Computed values

| crystal | symmetry | system | theory | remark | mean outward shift of the defect site's first shell of neighbours [Å] | largest shift of a host atom [Å] |
|---|---|---|---|---|---|---|
| Bi3Te2Se | P3m1 | neutral Se monovacancy (site 2 of 2), 36-atom supercell | PBE+D3(BJ) | - | -0.196 | 0.197 |
| TiSnS3Se | P3m1 | neutral S-on-Sn antisite, 24-atom cell | PBE+D3(BJ) | - | -0.099 | 0.106 |
| PdAuAg2 | Pmm2 | neutral Ag monovacancy (next to 6 Ag, 4 Au and 2 Pd), 32-atom supercell | PBEsol | - | -0.038 | 0.074 |
| HfTiO4 | C2/m | neutral Hf monovacancy, 36-atom supercell | PBE | - | 0.283 | 1.278 |
| Cd2TeS | P-4m2 | neutral Te monovacancy, 32-atom supercell | PBE | - | -0.121 | 0.811 |
| TaNb2VC3 | R3m | neutral Nb monovacancy (3-fold site), 28-atom supercell | PBE | - | 0.002 | 0.137 |
| Mn5Fe3 | I4/mmm | neutral Fe monovacancy (next to 2 Fe and 10 Mn), 32-atom supercell | PBEsol | doubtful | -0.030 | 0.055 |
| Ba3Ac | P63/mmc | neutral Ac monovacancy, 24-atom supercell | r2SCAN | - | -0.002 | 0.098 |
| GaAlN2 | R3m | neutral Ga-on-Al antisite defect, 28-atom supercell | r2SCAN | - | 0.051 | 0.051 |
| Ga2AlN3 | P63mc | neutral N vacancy (next to 4 Ga), 48-atom cell | PBEsol | - | -0.074 | 0.084 |
| CoNiSi4 | Pmmn | neutral Si-on-Co antisite defect, 24-atom supercell | PBEsol | - | 0.114 | 0.126 |
| zinc-blende BAs | - | neutral B-on-As antisite defect, 54-atom supercell | PBEsol | - | -0.240 | 0.240 |